Crystal & Symmetry & Theory & Shear modulus [GPa] & Young's modulus (Y) [GPa] \\
\hline
Pt$_{2}$B & P$\bar{3}$m1, No. 164 & r2SCAN+D4 & 56 & 155 \\